[DFT (PBEsol)] YLuAl2O6 (#164): effective mass of electrons = 0.38 m₀
[DFT (PBEsol)] NaLi2Sc3N3Cl3 (#8), (010) in-plane biaxial strain of -1.2% (remark: doubtful): effective mass of electrons = 0.87 m₀
[r2SCAN meta-GGA] ordered WS0.5Se1.5, two-dimensional structure, in-plane uniaxial ε = +0.8%, ⊥ shortest lattice translation: effective mass of electrons = 0.32 m₀
[DFT (PBE)] BaSrTiPbO6 (#25): effective mass of electrons = 0.71 m₀
[PBE+D3(BJ)] SnMgSeTe (R3m): effective mass of electrons = 0.32 m₀
[r2SCAN meta-GGA] ordered Hf0.5Zr0.5O2 (#115), under 4 GPa: effective mass of electrons = 0.87 m₀
[r2SCAN meta-GGA] Ge2CO6 (C2): effective mass of electrons = 0.52 m₀
[PBE+U] ordered Hf0.25Ti0.75O2 (#65), (010) in-plane biaxial strain of +4.5% (remark: doubtful): effective mass of electrons = 0.96 m₀
[DFT (PBE)] Cd4HgZnS6 (#8): effective mass of electrons = 0.10 m₀
[r2SCAN meta-GGA] InGa3Al2N6 (#8), +2% axial strain in the [010] direction: effective mass of electrons = 0.21 m₀
[DFT-LDA] P-AuBr, (001) in-plane biaxial strain of -2.4%: effective mass of electrons = 0.57 m₀
[AM05] SnZnSe2 (#166) (remark: doubtful: the gap is so narrow that the bands may be inverted): effective mass of electrons = 0.15 m₀
[LAK] GeBr4 (#215), (001) in-plane biaxial strain of +4.5% (remark: doubtful): effective mass of electrons = 0.59 m₀
[revPBE] ordered Sc0.5Ga0.5N (#166): effective mass of electrons = 0.52 m₀
[DFT (PBEsol)] BiAlO3 (#160), under 5 GPa: effective mass of electrons = 0.28 m₀
[DFT (PBEsol)] Sr2HfTiO6 (#123), under 10 GPa: effective mass of electrons = 0.59 m₀
[DFT (PBE)] Zn3S2Se (#156), (11-20) in-plane biaxial strain of -2.4%: effective mass of electrons = 0.15 m₀
[r2SCAN meta-GGA] SnZnO2 (P4mm): effective mass of electrons = 0.53 m₀
[DFT (PBEsol)] pyrochlore Bi2Sn2O7 (#227), (001) in-plane biaxial strain of +1.5%: effective mass of electrons = 0.39 m₀
[r2SCAN meta-GGA] Sn2ScTaO6 (#225), under 10 GPa: effective mass of electrons = 0.26 m₀
[TPSS] tetragonal BaTiO3 (#99) (remark: doubtful): effective mass of electrons = 0.66 m₀ [experiment: electron mass 6.5 m_e (n-type)]
[GLLB-SC] PbSi5C6 (#156): effective mass of electrons = 0.48 m₀
[r2SCAN meta-GGA] In2GaAl2Sb5 (Cm): effective mass of electrons = 0.05 m₀
[DFT-LDA] 2H-WSe2, (0001) in-plane biaxial strain of -3%: effective mass of electrons = 0.35 m₀
[DFT (PBEsol)] Bi2Se3 (Pnma), at 3 GPa: effective mass of electrons = 0.30 m₀ [experiment: Bi2Se3 (R-3m) at ambient pressure: electron mass 0.16 m_e (density-of-states, from transport, extrapolated to band edge)]
[GLLB-SC] vacancy-ordered double perovskite Rb2SnBr6, (001) in-plane biaxial strain of -1.5%: effective mass of electrons = 0.39 m₀
[DFT-LDA] AuScCl4 (#12) (remark: doubtful): effective mass of electrons = 1.13 m₀
[DFT-LDA] AlB3N4 (Imm2), at 1 GPa (remark: doubtful): effective mass of electrons = 0.64 m₀
[r2SCAN meta-GGA] MgZnHgTe3 (#44): effective mass of electrons = 0.10 m₀
[vdW-DF-C09] ordered In0.5Ga1.5O3 (#8), +3.6% biaxial (100) strain at constant perpendicular cell length: effective mass of electrons = 0.14 m₀
[r2SCAN meta-GGA] Be3ZnO4 (#38): effective mass of electrons = 0.47 m₀
[mBJ] GaB2N2P (Cm): effective mass of electrons = 0.55 m₀